Simulation summary

| formula | method | remark | result |
|---|---|---|---|
| free-standing 2H-MoTe2 monolayer with an adsorbed Te atom | HSE06 | not checked against measurements | formation energy in the neutral charge state (μ_Te from bulk Te) 1.12 eV; formation energy in charge state 0 with the chemical potentials at the Mo-rich limit 1.62 eV; formation energy in charge state 0 with the chemical potentials at the Te-rich limit 1.12 eV |
| OH on N's site in free-standing monolayer h-BN | HSE06 | a lower bound, as the guest's own compounds aren't counted; not checked against measurements | neutral formation energy, B-rich, with O from O2 gas and H from H2 gas -3.21 eV; neutral formation energy, N-rich, with O from O2 gas and H from H2 gas -0.54 eV |
| Cl_P in free-standing monolayer phosphorene | rev-vdW-DF2 | depends on the cell's size; not checked against measurements | formation energy when neutral (from Cl2 gas and black P) 0.19 eV; formation energy when neutral (with P from the monolayer itself and the rest from the elements) 0.29 eV |
| Se substituting for W in free-standing monolayer 2H-WSe2 | r2SCAN+rVV10 | not checked against measurements | formation energy when neutral (from solid Se and bcc W) 5.02 eV; formation energy in charge state 0 with the chemical potentials at the W-rich limit 5.84 eV; formation energy in charge state 0 with the chemical potentials at the Se-rich limit 3.40 eV |
| substitutional Ag on the Pt site in freestanding 1T-PtS2 monolayer | HSE06 | a hybrid suits the metal reservoir poorly; not checked against measurements | formation energy when neutral (from fcc Ag and fcc Pt) 3.52 eV |
| an adatom of H on free-standing monolayer 1T-PtSe2 | HSE06 | a hybrid suits the metal reservoir poorly; not checked against measurements | zero-charge defect formation energy, H2 gas reservoir 0.93 eV |
| Cl on S's site beside Cl on S's site in the same plane in free-standing monolayer 2H-WS2 | r2SCAN+rVV10 | not checked against measurements | E_f(q=0), references Cl2 gas and α-S 2.66 eV |
| H on Se's site in free-standing monolayer GaSe | r2SCAN+rVV10 | not checked against measurements | ΔH_f(q = 0) vs H2 gas and solid Se 3.19 eV |
| O adsorbed on free-standing single-layer BiOCl | r2SCAN+rVV10 | the same atoms are lower as another defect; not checked against measurements | zero-charge defect formation energy, O2 gas reservoir 2.39 eV |
| phosphorus substituting for selenium in a free-standing 2H Janus WSSe single layer | HSE06 | not checked against measurements | formation energy when neutral (from black P and solid Se) 1.62 eV |
| Fe_Mo + H adatom pair in a suspended 2H-MoS2 monolayer | HSE06 | a hybrid suits the metal reservoir poorly; not checked against measurements | formation energy when neutral (from bcc Fe, H2 gas and bcc Mo) 3.85 eV |
| substitutional Rh on the Pd site in a freestanding pentagonal PdSe2 monolayer | HSE06 | a hybrid suits the metal reservoir poorly; not checked against measurements | formation energy when neutral (from fcc Rh and fcc Pd) 0.53 eV |
| substitutional Mn on the Zr site in freestanding 1T-ZrS2 monolayer | HSE06 | a hybrid suits the metal reservoir poorly; a lower bound, as the guest's own compounds aren't counted; not checked against measurements | E_f(q = 0), Zr-rich, μ_Mn = μ(α-Mn) 3.89 eV; E_f(q = 0), S-rich, μ_Mn = μ(α-Mn) -1.41 eV |
| substitutional N at one Se site next to a vacant Se site in the same Se plane of freestanding single-layer 2H-MoSe2 | HSE06 | a lower bound, as the guest's own compounds aren't counted; not checked against measurements | E_f (q = 0, Mo-rich, μ_N from N2 gas) 2.34 eV; E_f (q = 0, Se-rich, μ_N from N2 gas) 4.65 eV |
| in-plane Te divacancy in free-standing monolayer GaTe | rev-vdW-DF2 | depends on the cell's size; not checked against measurements | formation energy in the neutral charge state (μ_Te from bulk Te) 3.88 eV; formation energy in charge state 0 with the chemical potentials at the Ga-rich limit 2.73 eV; formation energy in charge state 0 with the chemical potentials at the Te-rich limit 3.88 eV |
| Bi on Se's site in free-standing monolayer InSe | HSE06 | a lower bound, as the guest's own compounds aren't counted; not checked against measurements | neutral-state formation energy at In-rich chemical potentials, with solid bismuth as the Bi source 1.15 eV; neutral-state formation energy at Se-rich chemical potentials, with solid bismuth as the Bi source 2.44 eV |